{"compound": "monoclinic KAu(IO3)4", "space_group": "C2", "system": "(100) surface plane, terminated by a half layer of O, with a half layer of O and I beneath, from the bulk band edges", "method": "DFT-HSE06", "E_vac − E_CBM [eV]": 5.16}
{"compound": "monoclinic B2S2O9", "space_group": "C2", "system": "(001) surface plane, O-terminated, with SO beneath, from the bulk band edges", "method": "r²SCAN+rVV10", "E_vac − E_CBM [eV]": 2.16}
{"compound": "monoclinic YWN3", "space_group": "P2_1/m", "system": "(001) surface plane, N-terminated, with W beneath, from the bulk band edges", "method": "DFT-r2SCAN", "E_vac − E_CBM [eV]": 4.40}
{"compound": "Li5NBr2", "space_group": "Immm", "system": "(001) surface, ending in Br over 2 Li, from the bulk band edges", "method": "DFT-HSE06", "E_vac − E_CBM [eV]": 2.03}
{"compound": "orthorhombic ordered Mg0.875Cd0.0625Zn0.0625O", "space_group": "Pmmm", "system": "(010) surface plane, Mg3CdO4-terminated, with Mg4O4 beneath, from the bulk band edges", "method": "DFT-r2SCAN", "E_vac − E_CBM [eV]": 0.53}
{"compound": "orthorhombic yttrium tungstate", "system": "(011) surface plane, terminated by O (out of 3 O), with O, WO, O, O, O, 2 O (out of 3 O) and O beneath, from the bulk band edges", "method": "DFT-HSE06", "E_vac − E_CBM [eV]": 3.35}
{"compound": "Ca2PtO4", "space_group": "Pbam", "system": "(110) surface, ending in Ca over O, from the bulk band edges", "method": "DFT-r2SCAN", "E_vac − E_CBM [eV]": 1.69}
{"compound": "monoclinic ordered AgInTe1.5S0.5", "space_group": "C2", "system": "(001) surface plane, terminated by a half layer of Te, with Ag beneath, from the bulk band edges", "method": "DFT-HSE06", "E_vac − E_CBM [eV]": 4.74}
{"compound": "V4OF11", "space_group": "P1", "system": "(010) surface, ending in 2 F over V2F2, from the bulk band edges", "method": "DFT-HSE06", "E_vac − E_CBM [eV]": 5.58}
{"compound": "Sr2FeNbO6", "space_group": "Fm-3m", "system": "(100) surface, ending in FeNbO4 over Sr2O2, from the bulk band edges", "method": "DFT-HSE06", "E_vac − E_CBM [eV]": 3.37}
{"compound": "TmP5", "space_group": "P21/m", "system": "(10-2) surface, ending in half a plane of P over TmP2, from the bulk band edges", "method": "DFT-HSE06", "remark": "4f levels left out", "E_vac − E_CBM [eV]": 4.83}
{"compound": "tetragonal ordered Cd0.5Zn0.5GeAs2", "space_group": "I-4", "system": "(001) surface plane, terminated by a half layer of CdGe, with 2 As beneath, from the bulk band edges", "method": "DFT-r2SCAN", "E_vac − E_CBM [eV]": 4.14}